First-principles data

At the PET-OMat-S (machine-learned potential) level, CoAsO4 (Imma) shows a shear modulus (Hill average) of 69.53 GPa, a Young's modulus (Hill average) of 171.7 GPa, a Poisson's ratio (Hill average) of 0.235, a longitudinal speed of sound in a polycrystal of 6.288 km/s, a transverse speed of sound in a polycrystal of 3.702 km/s and an elastic Debye temperature of 552.7 K.
According to SevenNet-l3i5 (machine-learned potential), Cr1 Ru4 V3 (Im-3m, #229) has a shear modulus (Hill average) of 51.33 GPa, a Young's modulus (Hill average) of 144.0 GPa, a highest zone-centre vibration of the computed cell of 225.4 cm⁻¹, a Poisson's ratio (Hill average) of 0.402, a longitudinal speed of sound in a polycrystal of 5.812 km/s and a transverse speed of sound in a polycrystal of 2.349 km/s.
At the MACE-MPA-0 (machine-learned potential) level, Sc6AlN7 (I4/mmm) shows a shear modulus (Hill average) of 154.3 GPa, a Young's modulus (Hill average) of 367.1 GPa, an elastic constant C11 of 405.9 GPa, an elastic constant C12 of 61.36 GPa, an elastic constant C13 of 114.7 GPa and an elastic constant C33 of 383.6 GPa.
At the PET-MAD-S 1.6+D3(BJ) (machine-learned potential) level, As4 Ga3 In2 Sb1 (I-4m2, #119) shows a shear modulus (Hill average) of 30.69 GPa, a Young's modulus (Hill average) of 78.38 GPa, an elastic constant C11 of 105.0 GPa, an elastic constant C12 of 25.88 GPa, an elastic constant C13 of 43.83 GPa and an elastic constant C33 of 89.73 GPa.
At the PET-OMat-S (machine-learned potential) level, Ga4 Mg3 Sc8 Zn1 (Pm-3m, #221) shows a shear modulus (Hill average) of 35.25 GPa, a Young's modulus (Hill average) of 89.48 GPa, a highest zone-centre vibration of the computed cell of 311.1 cm⁻¹, an energy of mixing from Sc2ZnGa and Sc2MgGa in the Fm-3m structure of -1.373 meV/atom and a Poisson's ratio (Hill average) of 0.269.
At the MACE-MPA-0 (machine-learned potential) level, Pd4Cu5 (I4/mmm) shows a shear modulus (Hill average) of 48.26 GPa, a Young's modulus (Hill average) of 130.3 GPa, an elastic constant C11 of 216.8 GPa, an elastic constant C12 of 86.16 GPa, an elastic constant C13 of 132.3 GPa and an elastic constant C33 of 167.5 GPa.
At the MACE-MPA-0 (machine-learned potential) level, Ac3 Cs4 Te8 Y1 (C2/m, #12) shows a shear modulus (Hill average) of 13.76 GPa, a Young's modulus (Hill average) of 34.70 GPa, a highest zone-centre vibration of the computed cell of 151.2 cm⁻¹, an energy of mixing from CsAcTe2 and CsYTe2 in the P63/mmc structure of 11.40 meV/atom, a Poisson's ratio (Hill average) of 0.261 and a longitudinal speed of sound in a polycrystal of 2.825 km/s.
According to GGA-PBEsol, Bi1 Ga2 Mg4 N8 Sb1 (Pm, #6) has a shear modulus (Hill average) of 60.71 GPa, a Young's modulus (Hill average) of 157.3 GPa, a highest zone-centre vibration of the computed cell of 679.5 cm⁻¹, an energy of mixing from Mg2GaSbN4 and Mg2GaBiN4 in the Pmc21 structure of 1.483 meV/atom, a Poisson's ratio (Hill average) of 0.295 and a longitudinal speed of sound in a polycrystal of 6.269 km/s.